{"formula": "SrO2", "sg": "P2/c", "xc": "r2SCAN+U+rVV10", "net magnetization [Bohr magnetons per atom]": 0.0}
{"formula": "Sc₂Pd₂O₇", "sg": "Fd3̄m", "xc": "r²SCAN", "net magnetization [Bohr magnetons per atom]": 0.0}
{"formula": "Au₃Y", "sg": "Cmcm", "xc": "r²SCAN", "net magnetization [Bohr magnetons per atom]": 0.0}
{"formula": "Cr₅Bi₂O₁₈", "sg": "C2", "xc": "r2SCAN+rVV10", "net magnetization [Bohr magnetons per atom]": 0.0}
{"formula": "ordered Sn₀.₁₂₅Ge₀.₇₅Si₀.₁₂₅", "sg": "I4̄2m", "xc": "HSE", "net magnetization [Bohr magnetons per atom]": 0.0}
{"formula": "GeS₂", "sg": "Ibam", "xc": "r2SCAN+rVV10", "net magnetization [Bohr magnetons per atom]": 0.0}
{"formula": "TiTbSi", "sg": "P4/nmm", "xc": "r²SCAN", "remark": "4f moments left out", "net magnetization [Bohr magnetons per atom]": 0.1}
{"formula": "Sc₃₅GeN₃₂", "sg": "P4/mmm", "xc": "r²SCAN", "net magnetization [Bohr magnetons per atom]": 0.0}
{"formula": "PbZn₃Ni₃", "sg": "Cmcm", "xc": "r²SCAN", "net magnetization [Bohr magnetons per atom]": 0.0}
{"formula": "Ti₂Hf₅N₈", "sg": "C2/m", "xc": "r²SCAN", "net magnetization [Bohr magnetons per atom]": 0.0}
{"formula": "Sc₂₃GdTe₁₂Se₂₄", "sg": "Pmm2", "xc": "r2SCAN+rVV10", "remark": "the magnetic order is undecided", "net magnetization [Bohr magnetons per atom]": 0.1}
{"formula": "YW2MoO8", "sg": "P2/c", "xc": "r2SCAN+U", "net magnetization [Bohr magnetons per atom]": 0.0}
{"formula": "HgGeSe", "sg": "P21/m", "xc": "r2SCAN+rVV10", "net magnetization [Bohr magnetons per atom]": 0.0}
{"formula": "AlScMgSe₄", "sg": "Pnma", "xc": "r²SCAN", "net magnetization [Bohr magnetons per atom]": 0.0}
{"formula": "TcCsO₂F₄", "sg": "Cm", "xc": "r2SCAN+rVV10", "net magnetization [Bohr magnetons per atom]": 0.0}
{"formula": "CuMg₂Si", "sg": "P6₃/mmc", "xc": "optB88-vdW", "net magnetization [Bohr magnetons per atom]": 0.0}